{"compound": "W interstitial in a-SiO2", "system": "charge +3, Fermi level at mid-gap, mean over cells' lowest sites", "method": "PBEsol on r²SCAN geometries", "remark": "not checked against measurements; a learned potential made the glass", "formation energy in the W-rich limit (bulk W reference) [eV]": 9.56, "incorporation energy relative to an isolated W atom [eV]": 0.42}
{"compound": "gaseous ZnC8H17NO2, the monomer of Zn4(C7H14NO2)4(Me)4 (C7H14NO2 has SMILES CC(C)N(C(=O)[O-])C(C)C)", "system": "from the crystal with space group P41, 4 formula units per primitive cell", "method": "rev-vdW-DF2", "permanent electric dipole moment (μ) [D]": 2.32}
{"compound": "luzonite Ga0.75Al0.25As", "system": "K-on-Al substitution, an ordered alloy", "method": "HSE06", "nearest-neighbour K–As distance, charge state -2 [Å]": 2.89, "distance of the K atom from the lattice site, charge -2 [Å]": 0.89}
{"compound": "polar o-phase (Pca21) Hf0.5Zr0.5O2 (111) layer between two grounded Pt (111) contacts", "system": "6 cation planes thick, ordered alloy, fcc Pt strained to fit the film, abrupt single-domain model, polarization counted from cubic fluorite, with Si in place of all the outermost cations at its top interface, polarized away from the top interface", "method": "r²SCAN+rVV10", "remark": "the same calculation in HSE06 missed its lab check; an electrode reconstructed; rough, as the potential in the film isn't linear; the film became distorted at an interface", "n-type SBH (polarization away from the interface) [eV]": 3.54, "electron Schottky barrier height with polarization pointing toward the interface [eV]": 2.47, "p-type SBH (polarization away from the interface) [eV]": 0.87, "Schottky barrier for holes ΦBp (P toward the contact) [eV]": 1.94}
{"compound": "first transition state in the aqueous cleavage of the Si-O bond of SiH2(SiH3)-OH (a cluster model of silicon) by water (helped by H3PO4)", "system": "3 further explicit waters, etchant at 1 mol/L, associative path; at this point: Si-O forms and H transfer", "method": "B3LYP-D4/C-PCM", "r(Si–O_leaving) [Å]": 1.830, "magnitude of the imaginary frequency ν‡ [cm-1]": 334, "length of the partially formed Si-O bond [Å]": 2.156, "∠(forming bond, bond to LG) [°]": 177}
{"compound": "Nb-doped KTaO3 perovskite (4 Nb replacing Ta per 8 f.u.)", "system": "one quasi-random cell, stress-free, space group Cc, pseudocubic axes a ≤ b ≤ c, single domain at 0 K and fixed strain", "method": "r²SCAN+rVV10 with PBEsol's Born charges and ε∞", "remark": "this method missed its lab check; the cell is polar, so this may be a frozen ferroelectric's response; the soft mode is very sensitive to the pseudopotentials", "smallest principal static dielectric constant εs,min": 79.7, "median eigenvalue of the static permittivity tensor εs": 116, "highest principal value of the static permittivity tensor": 120}
{"compound": "amorphous gallium-zinc oxide (2:1 Ga:Zn)", "system": "Zn atom (bonded to 4 O at 1.95 to 2.11 Å), defect-free, quenched sample 5", "method": "r²SCAN with semicore states", "remark": "such values missed their lab check; a learned potential made the glass", "⁶⁷Zn quadrupolar coupling constant C_Q [MHz]": 26.4}
{"compound": "Si-H bond scission in Si(SiH3)(OH)2-H by F⁻ and NH4⁺ in aqueous solution (model of silicon)", "system": "3 further explicit waters, etchant at 1 mol/L, its parts already together, associative path", "method": "DLPNO-CCSD(T)/CBS//B3LYP-D4 plus ωB97M-V/SMD solvation", "remark": "this method missed its lab check; the change with temperature is unreliable", "log10 of the reaction rate per bond in 1/s from the Eyring equation at 80 °C with the preassociated etchant complex at 1 M": 1.0}